Calculated properties

PET-OMAD-S (machine-learned potential) gives Mo6PtAl [Pm-3] a ΔE_f of -0.2 eV/atom.